DFT results

Crystal; Space group; expt.; Method; Result
KGe2SiP3; Pmc21; -; r2SCAN+rVV10; atomic volume 24.5 Å³ per atom
rhombohedral As2Te2Se; R-3m; As2Te2Se (amorphous): optical gap = 1.2 eV (absorption gap extrapolated to 0 K); HSE06; calculated band gap Eg 0.78 eV